magnesium plumbide [Fm-3m, No. 225], uniaxial ε_[110] = +2%, ε_⊥ = 0 by GGA-PBEsol -> density of states within about 0.2 eV of the Fermi level 0.108 states/eV per atom, energy relative to the unstrained cell 2.084 meV/atom, uniaxial stress, positive in tension 1.272 GPa